Simulation summary

Ca2Pd2TeSeO12 (C2)
functional: r²SCAN+D3(BJ)-ATM
enthalpy of mixing ΔH_mix from the P312 end members CaPdSeO6 and CaPdTeO6: 2.210 meV per atom